DFT results

compound, system, theory, remark, result
uncovered W(100) substrate, "one impact of a neutral 8 eV He atom, normal incidence, impact parameters 0.53 Å to top-layer W and 1.73 Å to W at depth 1.5 Å, slab at 0 K, depth measured from the topmost host atom, positive inward", r2SCAN molecular dynamics, "one trajectory, not a mean", depth of the incident particle at 20.3 fs -1.62 Å; depth of the incident particle at 23.9 fs -2.06 Å; depth of the incident particle at 27.4 fs -2.51 Å; depth of the incident particle at 30.8 fs -2.97 Å; depth of the incident particle at 34.2 fs -3.43 Å
Si(100)-(2×1):Cl with one Cl per dimer Si atom, "one impact of a neutral 15 eV Ar atom, incident along the normal, aimed at a point 0.1 Å from the middle of the widest gap between the top atoms, on a line that passes 1.90 Å from Si 1.2 Å below the top and 0.15 Å from Si 2.5 Å below the top, slab at 0 K, depths below the host's highest atom, negative above it", r2SCAN molecular dynamics, "one trajectory, not a mean", depth of the incident particle at 533.4 fs -4.95 Å